single W adatom on the Mo_0.75Mn_0.25 top layer of Mo(110) / PBEsol (remark: the added element's arrangement is assumed) / nearest-neighbor Mn distance at the lowest-energy site 2.21 angstrom / vertical distance above the outermost atom of the clean surface, at the minimum-energy site 1.51 angstrom / atoms-in-molecules (AIM) charge at the lowest-energy site -0.13 e / adatom local spin magnetic moment, magnitude, by Hirshfeld analysis at the energetically most favourable site 0.01 Bohr magnetons